When Hg substituting for Al in A15 Mo3Al (Pm-3n) (1 in 8) is calculated with PBEsol, the ΔE_sub is 2.30 eV.
We ran PBE on antimony on the tungsten site (site 2 of 2) in ordered W0.5Mo0.5N (P3m1, No. 156) (on 1 of 8 sublattice sites) (remark: doubtful) and found that its ΔE_sub is 4.59 eV.
When aluminum on the germanium site (site 1 of 3) in ordered Ge1.5Si1.5N4 (Cc, No. 9) (on 1 of 6 sublattice sites) is calculated with SevenNet-0+D3(BJ) (machine-learned potential), the ΔE_sub is -1.32 eV.
We ran PBEsol on Al substituting for Cd in CdTe (P3m1) (1 in 18) (remark: doubtful) and found that its ΔE_sub is 0.79 eV.
We ran LDA on tin on the tantalum site in TiTaNbC3 (P3m1, No. 156) (on 1 of 4 sublattice sites) and found that its ΔE_sub is 5.98 eV.
We ran revTPSS on antimony on the lead site in SiPb (P6_3mc, No. 186) (on 1 of 18 sublattice sites) (remark: doubtful: it includes the strain energy of another functional's geometry) and found that its ΔE_sub is -0.23 eV.
When silicon on the aluminum site in In2GaAlAs4 (I-4, No. 82) (on 1 of 4 sublattice sites) is calculated with PET-OMat-S (machine-learned potential), the ΔE_sub is 1.10 eV.
When Sn substituting for Al (site 2 of 2) in Al3In (I4/mmm) (1 in 24) is calculated with PBE (remark: doubtful: it includes the strain energy of another functional's geometry), the ΔE_sub is 0.38 eV.
When Au substituting for Pd in Pd2Si (I4/mmm) (under +1.5% of biaxial strain in the (001) plane, 1 in 16) is calculated with PET-MAD-S 1.6 (machine-learned potential), the ΔE_sub is 1.23 eV.
We ran PBE on tungsten on the scandium site in ScInAl2O6 (R3, No. 146) (on 1 of 4 sublattice sites) and found that its ΔE_sub is 7.14 eV.
When P substituting for As (site 2 of 4) in Sr3Ge2As4 (P21/c) (1 in 16) is calculated with PBEsol, the ΔE_sub is -0.04 eV.
When Mg substituting for Si (site 3 of 6) in SiGe (P1) (1 in 12) is calculated with PET-OMAD-S (machine-learned potential), the ΔE_sub is 1.73 eV.
We ran PBEsol on cobalt on the iron site in gamma''-iron mononitride (on 1 of 16 sublattice sites) (remark: doubtful) and found that its ΔE_sub is 0.34 eV.
We ran r2SCAN on As substituting for Se in 2H-WSe2 (P63/mmc) (1 in 16) (remark: doubtful: it includes the strain energy of another functional's geometry) and found that its ΔE_sub is 1.63 eV.
We ran PBEsol+D3(BJ) on bismuth on the antimony site in Ga4Al2As5Sb (Pm, No. 6) (on 1 of 4 sublattice sites) (remark: doubtful: it includes the strain energy of another functional's geometry) and found that its ΔE_sub is 0.61 eV.
When nitrogen on the selenium site (next to 3 In) in InGaSeTe (P3m1, No. 156) (on 1 of 8 sublattice sites) is calculated with LDA (remark: doubtful: it includes the strain energy of another functional's geometry), the ΔE_sub is 2.27 eV.
We ran MACE-MPA-0 (machine-learned potential) on iron on the cobalt site in B2 cobalt monosilicide (on 1 of 16 sublattice sites) and found that its ΔE_sub is -0.45 eV.
When germanium on the bismuth site (site 3 of 3) in Bi3AlO6 (R3, No. 146) (on 1 of 9 sublattice sites) is calculated with revPBE (remark: doubtful: it includes the strain energy of another functional's geometry), the ΔE_sub is 1.14 eV.
We ran PBE on iodine on the tellurium site (site 2 of 5) in Li2SiMoTe6 (Cm, No. 8) (on 1 of 18 sublattice sites) and found that its ΔE_sub is -0.54 eV.
When tellurium on the iodine site in InVP2I2 (P-6m2, No. 187) (on 1 of 8 sublattice sites) is calculated with r2SCAN+rVV10 (remark: doubtful: it includes the strain energy of another functional's geometry), the ΔE_sub is 0.89 eV.
When Sn substituting for As in RhAsI (P3m1) (1 in 9) is calculated with PBE+D3(BJ), the ΔE_sub is 0.07 eV.
When zirconium on the yttrium site in YSc2AlN4 (P2/m, No. 10) (on 1 of 4 sublattice sites) is calculated with PBE, the ΔE_sub is -0.97 eV.
We ran PET-OMat-S+D3(BJ) (machine-learned potential) on indium on the molybdenum site (next to 4 S and 2 Se) in ordered MoS1.5Se0.5 (P-1, No. 2) (on 1 of 8 sublattice sites) and found that its ΔE_sub is 4.52 eV.
We ran PET-OMAD-S (machine-learned potential) on chlorine on the sulfur site (site 2 of 2) in molybdenum sulfide selenide (MoSeS) (C2/m, No. 12) (on 1 of 8 sublattice sites) (remark: doubtful: it includes the strain energy of another functional's geometry) and found that its ΔE_sub is 0.73 eV.